Calculated properties

[r²SCAN+rVV10] Y/W co-doped tetragonal HfO₂ (P42/nmc) with 6.25% Y and 3.12% W on the cation sites, zero stress, one Hf₂₉Y₂WO₆₄ special quasirandom structure (SQS) (remark: the tetragonal cell is distorted, and is tetragonal only on average): average Born effective charge of Y = 3.99 e, average Born effective charge of Hf = 5.27 e, average Born effective charge of W = 6.22 e, average Born effective charge of O = -2.61 e